titanium aluminide (P4/mmm), oxygen hopping between interstitial positions; r²SCAN+rVV10 on rescaled r²SCAN geometries (remark: not checked against measurements; run without spin, though r2SCAN would give the crystal moments; a lower path may have been missed; reaching this path from the most stable site may cost more); migration energy E_m within the (001) plane excluding ZPE: 1.33 eV; diffusion barrier in the (001) plane with r2SCAN zero-point correction: 1.29 eV